fluorite calcium difluoride, +0.75% uniaxial strain parallel to [110] by WC -> calculated energy band gap 7.3 eV [observed: unstrained CaF2 (fluorite, Fm-3m): band gap = 12.0 eV]
In₃Al₂P₄Sb [#160], biaxial ε∥ = +3%, (0001) plane by DFT-HSE06 -> calculated energy band gap 0.3 eV
rhombohedral LaGaO3 [R-3c], -1% uniaxial strain along [0001] by DFT-PBEsol -> calculated energy band gap 3.7 eV [observed: unstrained LaGaO3 (orthorhombic perovskite, Pnma): band gap = 4.4 eV]
CdHgZn₂Se₄ [#82] by DFT-HSE06 -> calculated energy band gap 1.4 eV
Ge₃Pb₃C₂ [#8] by DFT-HSE06 -> calculated energy band gap 0.0 eV
GaAlS2 [P-6m2] by DD-RSH-CAM -> calculated energy band gap 2.7 eV
Zn2TiSnO6 [R3] by DFT-HSE06 -> calculated energy band gap 4.5 eV
Hf₂Ge₂SeS [#99] by DFT-r2SCAN -> calculated energy band gap 0.0 eV